With r2SCAN meta-GGA, we obtain for NiGeO<sub>3</sub> (space group R-3, no. 148) a net spin moment of 0.00 μ_B/atom. Calculations on KVO<sub>3</sub> (space group Pbcm, no. 57) with r²SCAN+U yield a net spin moment of 0.00 μ_B/atom. With r2SCAN meta-GGA, we obtain for Ce<sub>2</sub>Co<sub>15</sub>Ni<sub>2</sub> (space group R-3m, no. 166) a net spin moment of 1.27 μ_B/atom. Calculations on Sc<sub>4</sub>In<sub>2</sub>O<sub>9</sub> (space group P-3c1, no. 165) with r²SCANh yield a net spin moment of 0.00 μ_B/atom. Calculations on Li<sub>2</sub>Ag<sub>5</sub>Cd<sub>5</sub> (space group C2/m, no. 12) with r2SCAN meta-GGA yield a net spin moment of 0.00 μ_B/atom. With r²SCANh, we obtain for SrGa<sub>2</sub>O<sub>4</sub> (space group P6<sub>3</sub>, no. 173) a net spin moment of 0.00 μ_B/atom. Calculations on HfMoP (space group P4/nmm, no. 129) with r2SCAN meta-GGA yield a net spin moment of 0.00 μ_B/atom. Calculations on BiPtTe (space group P2<sub>1</sub>3, no. 198) with r2SCAN meta-GGA yield a net spin moment of 0.00 μ_B/atom. With r²SCAN+D4, we obtain for orthorhombic IrBi3 (space group Pnma, no. 62) a net spin moment of 0.00 μ_B/atom. With HSE06 hybrid DFT, we obtain for double perovskite Sr<sub>2</sub>AlTaO<sub>6</sub> (space group Fm-3m, no. 225) a net spin moment of 0.00 μ_B/atom. With r²SCAN+rVV10, we obtain for Ba2BiInO6 (space group Fm-3m) a net spin moment of 0.00 μ_B/atom. Calculations on ilmenite NaSbO<sub>3</sub> with r²SCANh yield a net spin moment of 0.00 μ_B/atom.